With RPBE//r2SCAN+rVV10, we obtain for a neutral Te atom on Si's site in clean Si(001)-(2×1) capped with a single atomic layer of P (2.36 nm² cell) (remark: r2SCAN+rVV10 missed its lab check) a ΔE$_{seg}$ (L9 → L2), <0 favourable of -1.21 eV, a segregation energy from layer 9 to layer 3 (between dimer rows), negative if favorable of -0.31 eV, a ΔE(9→3) under a dimer row, negative when favorable of -0.07 eV, a fourth-layer segregation energy under a dimer row, referenced to the ninth layer, negative if favourable of 0.33 eV and a segregation energy to the 6th atomic layer from the 9th (negative = energetically favored) of -0.01 eV. Calculations on a neutral Te atom on Si's site in clean Si(001)-(2×1) modelled with a four-dimer supercell (1.18 nm² cell) with rev-vdW-DF2//r2SCAN+rVV10 (remark: r2SCAN+rVV10 missed its lab check) yield a ΔE$_{seg}$ (L9 → L2), <0 favourable of -1.24 eV, a segregation energy from layer 9 to layer 3 (between dimer rows), negative if favorable of -0.64 eV, an E$_{seg}$, 9th → 4th layer, between dimer rows (negative if favorable) of -0.55 eV and a segregation energy to the 6th atomic layer from the 9th (negative = energetically favored) of -0.27 eV. Calculations on a neutral Se atom on Ge's site in H-terminated Ge(001)-(2×1) (1.28 nm² cell) with r2SCAN+rVV10 (remark: this method missed its lab check) yield a ΔE$_{seg}$ (L9 → L2), <0 favourable of -0.33 eV, a segregation energy from layer 9 to layer 3 (between dimer rows), negative if favorable of -0.10 eV, an E$_{seg}$, 9th → 4th layer, between dimer rows (negative if favorable) of -0.08 eV, a fourth-layer segregation energy under a dimer row, referenced to the ninth layer, negative if favourable of 0.12 eV, a segregation energy to the 6th atomic layer from the 9th (negative = energetically favored) of 0.01 eV and a segregation energy from layer 9 to the outermost layer with the H at that surface site desorbed as ½ H$_{2}$, negative if favored of -1.29 eV.